DFT results

## Zn2GeSiN4 (space group I-4), at 300 K
r²SCAN results
lattice thermal conductivity (a): 52 W/(m K)
lattice thermal conductivity (b): 52 W/(m K)
lattice thermal conductivity (c): 57 W/(m K)